[RPBE] 2-atom Al cluster on Ru(0001), with a full layer of H in fcc hollows, unreacted with the surface (remark: the same calculation in r2SCAN+rVV10 missed its lab check; rests on an intact structure that is metastable against reacting with the surface): energy of the heaped or upright form less the flat-lying form = 1.21 eV
[HSE06 on r2SCAN geometries] amorphous In-Ga-Zn oxide (In:Ga:Zn = 4:2:3), O atom (bonded to 3 In; 3.93 Å from the defect) at interstitial H (charge -1; as a hydroxyl; nearest metals In at 2.3 Å, Zn at 2.5 Å, In at 2.6 Å, Zn at 2.8 Å and In at 2.9 Å) (remark: such values missed their lab check; a learned potential made the glass; metals trap two of the electrons, and in HSE06 such forms are almost never as stable as charge +1; includes a lasting rearrangement of the glass): quadrupole coupling C_Q of ¹⁷O = 3.92 MHz
[r2SCAN-D4//ωB97X-D3(BJ)] the gas-phase dissociative ionization e⁻ + SiF2(OSiMe3) → SiF(OSiMe3)⁺ + F + 2 e⁻ (remark: not checked against measurements): thermochemical threshold energy at 0 K = 13.59 eV
[r²SCAN] amorphous indium gallium zinc oxide with an atomic ratio of In:Ga:Zn = 3:1:2, Ga atom (bonded to 5 O; 2.38 Å from the defect) at an O vacancy holding one H (charge -1; as H on metal; the missing O was bonded to 2 In and 1 Ga; nearest metals In at 2.0 Å, In at 2.3 Å, Ga at 2.4 Å, Ga at 3.0 Å and Zn at 3.5 Å) (remark: not checked against measurements; a learned potential made the glass; metals trap two of the electrons, and in HSE06 such forms are almost never as stable as charge +1; without the cell's charged background, about 0.2 eV higher per unit of positive charge; with the core hole its sign may differ): initial-state Ga 1s binding-energy shift (relative to its element's mean in the defect-free film) = 0.10 eV, initial-state Ga 1s binding-energy shift (relative to the same atom without the defect) = 0.24 eV
[r²SCAN] bcc Mo, P_Mo (remark: the same calculation in PBEsol missed its lab check): relaxation volume = -4.6 Å³, slope of the formation energy with tensile biaxial strain in the (110) plane = 86 meV/%, slope of the formation energy with tensile strain under uniaxial stress along [100] = 39 meV/%
[scalar-relativistic r2SCAN] isolated neutral Fe–Sb atom pair, lowest electronic state found, spin-unrestricted: net number of unpaired spins (0.7 Å apart) = 3, net number of unpaired spins (0.8 Å apart) = 3, net number of unpaired spins (0.9 Å apart) = 1, net number of unpaired spins (1 Å apart) = 3, net number of unpaired spins (1.1 Å apart) = 3, net number of unpaired spins (1.2 Å apart) = 1
[BEEF-vdW on rescaled rev-vdW-DF2 geometries] Rh(110) slab with a single Mo-for-Rh substitution at 5.2 Å depth (remark: the same calculation in rev-vdW-DF2 missed its lab check on pure metals): substitution energy (Mo taken from solid Mo, Rh returned to solid Rh) = -0.97 eV
[r²SCAN] amorphous In-Ga-Zn oxide (In:Ga:Zn = 1:1:4), Zn atom (neighbours O at 1.93, 1.98 and 2.02 Å; nearest metal Zn at 2.93 Å; 1.89 Å from the defect) with the most spin in its sphere at an O vacancy (charge +1; the missing O was bonded to 4 Zn; nearest metals Zn at 1.9 Å, Zn at 1.9 Å, Zn at 2.7 Å, Zn at 2.7 Å and Zn at 3.4 Å) (remark: not checked against measurements; a learned potential made the glass; it may ionize in a larger cell; the isotropic part lacks core polarization; this form is never the stable one in HSE06): isotropic ⁶⁷Zn hyperfine coupling = 383 MHz, principal ⁶⁷Zn hyperfine value (smallest in size) = 372 MHz, principal ⁶⁷Zn hyperfine value (middle in size) = 373 MHz, principal ⁶⁷Zn hyperfine value (largest in size) = 403 MHz